We ran harmonic transition-state theory on RPBE//rev-vdW-DF2 on the splitting of SiF3CH3* into CH3* and SiF3* on the C54-TiSi2(111) surface with silicon as the outermost layer and found that its log10 of the reverse rate constant in s⁻¹ at 300 °C, per site at unit coverages is -0.3 and its reactive sticking coefficient at 300 °C (log10) is -21.4.
When the surface reaction CH3C(CH2)NCHCNC(a) → CH3C(CH2)NCHC(a) + CN(a) over Ni-terminated Ni2Si(100) (δ phase, axes b < a < c) is calculated with harmonic transition-state theory on RPBE//rev-vdW-DF2 (remark: the surface itself rearranges), the log10 of the reverse rate constant in s⁻¹ at 300 °C, per site at unit coverages is 3.4.
We ran harmonic transition-state theory on RPBE//rev-vdW-DF2 on the elementary step NbI5* + SiI3* → NbI4* + SiI4* on Si-terminated NbSi2(10-12) (remark: the surface itself rearranges; close to its periodic image, so may depend on the cell's size; further bonds break past the saddle) and found that its log10 of the reverse rate constant in s⁻¹ at 300 °C, per site at unit coverages is 6.2.
We ran harmonic transition-state theory on r²SCAN+rVV10//rev-vdW-DF2 on the dissociation of adsorbed MoI2 into adsorbed MoI and I on Mo(110) (remark: the same calculation in rev-vdW-DF2 missed its lab check on barriers) and found that its log10 of the reverse rate constant in s⁻¹ at 300 °C, per site at unit coverages is 7.8.
We ran harmonic transition-state theory on rev-vdW-DF2 on the reaction 2 NH* → NH2* + N* on Hf/N-terminated HfN(100) (remark: this method missed its lab check on barriers; the program warned about an electronic state) and found that its log10 of the reverse rate constant in s⁻¹ at 300 °C, per site at unit coverages is 10.6.
We ran harmonic transition-state theory on optB88-vdW//rev-vdW-DF2 on the reaction ZrI4* + SiCl3* → ZrI3* + SiCl3I* on Si-terminated ZrSi2(021) (axes c < a < b) (remark: the same calculation in rev-vdW-DF2 missed its lab check on barriers; close to its periodic image, so may depend on the cell's size; a lower minimum than the products' lies just after the saddle) and found that its log10 of the reverse rate constant in s⁻¹ at 300 °C, per site at unit coverages is 13.1.
We ran harmonic transition-state theory on rev-vdW-DF2 on decomposition of surface-bound Ru(cyclo-CH2CHCHCHCHCH)(CO)3 to adsorbed Ru(CO)3 and adsorbed cyclo-CH2CHCHCHCHCH on ruthenium (10-11) (remark: this method missed its lab check on barriers; a ligand is bound by another atom than usual; the barrier may be too low, as DFT didn't follow the whole path) and found that its log10 of the reverse rate constant in s⁻¹ at 300 °C, per site at unit coverages is 6.4.
When the CH3OH + F → CH3O + HF reaction with all species adsorbed on Ir(111) is calculated with harmonic transition-state theory on rev-vdW-DF2 (remark: this method missed its lab check on barriers), the log10 of the reverse rate constant in s⁻¹ at 300 °C, per site at unit coverages is 12.7.